Simulation summary

DD-PBE0 on HSE06 geometries gives the Ti-Be pair (Ti(Si)–Be(Si)) in 4H-SiC [P6₃mc] (4H, charge -1, S=1/2, h-site and k-site Si, nearly C1-symmetric) a net spin on all the Be atoms of 0.05 electrons, a net spin on all the C atoms of 0.88 electrons, a net spin on all the Si atoms of 0.05 electrons and a net spin on all the Ti atoms of 0.02 electrons.
r2SCAN on HSE06 geometries predicts that interstitial Be in diamond cubic Si [Fd-3m] (charge +1, spin 1/2, about D3d symmetry) has a net spin on all the Be atoms of 0.36 electrons and a net spin on all the Si atoms of 0.64 electrons.